DFT results

We ran DD-PBE0 on interstitial O in amorphous In-Ga-O with an In/Ga atomic ratio of 3/1 (site where the 0 charge state forms a peroxide anion, each O coordinated to two In, at 2.09 and 2.23 Å for one O and 2.20 and 2.22 Å for the other) (remark: a learned potential made the glass; not checked against measurements, and a related check on crystals missed; a single hole may be bound too weakly; one site in one model) and found that its (-1/-2) defect level below the bottom of the conduction band is 1.36 eV.
We ran DD-RSH-CAM on B_i in Aurivillius-phase strontium bismuth tantalum oxide [Cmc21, No. 36] (remark: a lower state may be missing; this method missed its lab check) and found that its (+3/+1) defect level above the top of the valence band is 4.19 eV and its (+3/+1) defect level below the bottom of the conduction band is 0.24 eV.
We ran r2SCAN+rVV10 on monoclinic P21/c ZrO2 with 6.25% cation-site Nd doping and 1.56% of O sites vacant for charge compensation (+2% biaxial strain relative to the polar phase's (111) plane, lowest-energy orientation for this phase, one Zr30Nd2O63 SQS cell) (remark: not checked against measurements) and found that its short lattice constant of the pseudocubic cell is 5.011 angstrom, its intermediate edge length of the pseudocubic cell is 5.160 angstrom and its long-axis lattice parameter of the pseudocubic cell is 5.359 angstrom.
When Pd on C's site in Mo2C [Pbcn] is calculated with RPBE on r2SCAN geometries (remark: not checked against measurements), the dissolution energy of Pd with bulk Pd and diamond as reference states is 5.43 eV.
When the recoil ejection of Cl from the surface of initially bare monoclinic ZrO2(-111), then modified (O replaced by 2 Cl: 0.8 per nm²) (kick along the outward normal to the Cl atom, which has 2 Cl-Zr bonds to the surface and lies 0.16 Å below the highest atom, 1.33 nm² cell at 0 K, one trajectory after a recoil of 6.208 eV) is calculated with r2SCAN molecular dynamics, the restoring force on the chlorine atom at t = 85.04 fs is 0.45 eV/Å.
When the reaction Mg-O + NH3 → Mg-NH2 + H-O of one molecule with one Mg-O bond in amorphous CaMgSi2O6 (at one 1.99 Å bond picked as typical, with the attacked Mg bonded to 5 O, and the leaving O to 1 Si, 1 Mg and 1 Ca at angles of 101° and 114° to the bond) is calculated with PBE0-D3(BJ) on r2SCAN+rVV10 geometries (remark: not checked against measurements; a learned potential made the glass; other bonds change too; the search is unsure in glasses with a metal), the pre-reactive complex energy relative to the separated reactants (free molecule and empty glass) is -0.14 eV.
We ran r2SCAN on N on B's site next to O on N's site in h-BN [P63/mmc] (at the measured lattice, charge +1, Cs symmetry, atom: the defect's O, with 2 B as neighbours) and found that its single-atom spring constant k_max along the stiffest direction with all other atoms clamped is 49.8 eV/Å², its second-largest eigenvalue of the single-atom Hessian (all other atoms frozen) is 26.5 eV/Å² and its on-site force constant along the softest direction (all other atoms fixed) is 9.37 eV/Å².
We ran harmonic transition-state theory on r2SCAN+rVV10//rev-vdW-DF2 on the surface reaction TiCl4_ad → TiCl3_ad + Cl_ad on Al-terminated Al3Ti(110) in the presence of 17.9 coadsorbed Ti per nm² (cell cross-section 1.4 nm^2) (remark: the same calculation in rev-vdW-DF2 missed its lab check on clean surfaces' barriers; the surface itself rearranges; may be too fast, as any rise to the separated fragments isn't counted) and found that its log10 of the reactive sticking coefficient at 300 °C is 0.0.
When W_Hf–Si_Hf in baddeleyite-type hafnium(IV) oxide (charge +1, spin 1/2, about C1 symmetry, nucleus: Hf with 7 O at 2.06 to 2.28 Å, 3.43 Å from the atom with the most spin) is calculated with r2SCAN on HSE06 geometries (remark: hardly checked against measurements for such a metal; the isotropic part lacks core polarization), the ¹⁷⁷Hf Fermi contact hyperfine interaction is 25.4 MHz and the ¹⁷⁷Hf dipolar HFC A_dip (A∥ = A_iso + 2A_dip) is 0.57 MHz.
When Br/graphene (single atom, free-standing sheet, C₆-ring vacancy with its 6 edge atoms replaced by N) is calculated with rev-vdW-DF2 on r2SCAN+rVV10 geometries (remark: r2SCAN+rVV10 missed the one such barrier measured; partly strain, at r2SCAN+rVV10's lattice constant), the energy barrier for passing through the sheet from the landing site is 0.38 eV, the TS energy for crossing the sheet (free-atom reference) is -0.24 eV, the ETS for penetration relative to ½ Br2 is 1.00 eV and the energy at the highest point of the path through the sheet, relative to an adatom on the pristine sheet is 0.62 eV.
When polar orthorhombic (Pca21) HfO2 with Mg on 6.25% of the cation sites and compensating vacancies on 3.12% of the O sites ((111) film at -2% biaxial strain, one quasi-random Hf30Mg2O62 cell, uniform polarization reversal with oxygen crossing the cation planes, through Pbcm) is calculated with HSE06 on r2SCAN+rVV10 geometries, the calculated Eg (at the transition state) is 5.1 eV.
We ran PBEsol ΔSCF on r2SCAN+rVV10 geometries on an N atom (bonded to 2 C and Ta, and to Zn of the surface) of intact adsorbed Ta(NMe2)5 on bare amorphous InGaZnO4 (coverage 0.86 per nm²) (remark: not checked against measurements; one small patch, and a learned potential made the glass; partly dissociated, with a bond stretched by over 18%; at best metastable, as a reacted form is lower; a bond of the surface opens) and found that its core-level N 1s binding-energy shift relative to N bonded to 2 C and Ta in gaseous Ta(NMe2)5, a mean over 5 such atoms is 0.76 eV.
When the aqueous oxidation of the Si-H bond of SiH(GeH3)2-H (a cluster model of SiGe) by peracetic acid (3 further explicit waters, etchant at 1 mol/L, one-step oxidation) is calculated with ωB97M-V/SMD//B3LYP-D4 (remark: this method missed its lab check), the electronic energy of the transition state relative to the separated reactants (Si-O forms, H-O forms, Si-H breaks, O-O breaks and H transfer) is 98.7 kJ/mol.
We ran HSE06 on r2SCAN geometries on an O atom (bonded to 5 Zn; to 4 Zn without the defect; 2.93 Å from the defect) at an O vacancy holding one H (charge +1; as H on metal; the missing O was bonded to 5 Zn; nearest metals Zn at 1.9 Å, Zn at 2.0 Å, Zn at 2.1 Å, Zn at 2.4 Å and Zn at 2.5 Å) in amorphous In-Zn mixed oxide with a molar In-to-Zn ratio of 1:2 (remark: such values missed their lab check; a learned potential made the glass) and found that its nuclear quadrupole coupling constant C_Q of ¹⁷O is 2.76 MHz.
We ran r2SCAN on an excess Mg atom in non-crystalline Na2Si2O5 (q = +2, average of the lowest-energy sites of the cells) (remark: a learned potential made the glass) and found that its net atomic charge of Mg from Bader analysis is 1.75 e and its net spin magnetization is 0.0 μB.
When V_Mg–N_O in MgO (magnesium monoxide) (charge -1, spin 1, about C2v symmetry, nucleus: O with 6 Mg at 2.10 to 2.11 Å, 5.93 Å from the atom with the most spin, mean of 2 alike) is calculated with DD-PBE0 on HSE06 geometries, the isotropic hyperfine interaction with the oxygen-17 nucleus is -0.18 MHz, the uniaxial hyperfine constant b of the oxygen-17 nucleus (A∥ = a + 2b) is -0.17 MHz, the ¹⁷O quadrupole coupling constant is -0.14 MHz and the site spin magnetisation (Voronoi-cell integration) is 0.001 electrons.